First-principles data

formula & symmetry & case & functional & remark & result \\
\hline
gaseous ZrCl4(C2H4)⁻ & - & doublet, anion of: tetrachloro(ethylene)zirconium & ωB97X-D3(BJ) & - & zero-point energy 1.553 eV \\
3C-SiC & F-43m & N migration by the interstitial mechanism, path: the lowest for long-range travel, charge 0 & DFT-HSE06 & a rival form or path lies close; not checked against measurements & lowest principal value of the saddle's elastic dipole less the ground state's orientation average (positive if it expands the crystal) -20.7 eV; middle principal value of the saddle's elastic dipole less the ground state's orientation average (positive if it expands the crystal) -4.2 eV; highest principal value of the saddle's elastic dipole less the ground state's orientation average (positive if it expands the crystal) 10.9 eV \\
amorphous InGaZnO4 & - & O atom (bonded to 1 In, 1 Ga and 2 Zn; 2.34 Å from the defect) at an O vacancy (charge +2; the missing O was bonded to 3 In and 1 Ga; nearest metals Ga at 2.2 Å, In at 2.2 Å, In at 2.3 Å, In at 2.6 Å and Ga at 3.4 Å) & DFT-r2SCAN & not checked against measurements; a learned potential made the glass; without the cell's charged background, about 0.2 eV higher per unit of positive charge; with the core hole its sign may differ & initial-state O 1s binding-energy shift (relative to its element's mean in the defect-free film) 0.88 eV; initial-state O 1s binding-energy shift (relative to the same atom without the defect) 0.52 eV \\
bare amorphous Al2O3 & - & reaction Al* + 3 HCl(g) + 2 NH3(g) → Al vacancy holding 3 H + AlCl3(NH3)2(g) at a top Al atom (originally bonded to 3 O), 1.11 nm² cell & r²SCAN+rVV10 & not checked against measurements; one patch of a glass that a learned potential made & overall reaction energy per atom removed -4.81 eV \\